Computed values

Crystal, Symmetry, Case, Theory, Remark, Surface energy [J/m2], expt.
Hf₂Zr₃C₂N₃(110), "I4/mmm, No. 139", 9.2 Å thick film, PET-OMat-S (machine-learned potential), -, 1.30, -
Co(0001), "P6/mmm, No. 191", 6.4 Å thick film, HSE06, doubtful: it includes the strain energy of another functional's geometry, 1.62, "Co (Fm-3m): mean surface energy 2.282 J/m² (high temperature, near melting point)"
Pt3Si, Pnma, "(100) surface, 5.5 Å film", r2SCAN+rVV10, doubtful: it includes the strain energy of another functional's geometry, 2.14, -
TaNbGe(001), "Pnma, No. 62", 12.7 Å thick film, r2SCAN, -, 2.33, -